Calculated properties

With DFT (r2SCAN), we obtain for Ta at the symmetric (10-12)[1-210] tilt GB in Ru (hcp) (sitting substitutionally on Ru positions, solute excess counted as 2.92 solute atoms per nm²) a shortest Ta-Ru distance of 2.59 Å, a Bader charge of the Ta solute of 1.41 e and an expansion normal to the boundary, relative to the clean one of 0.06 Å.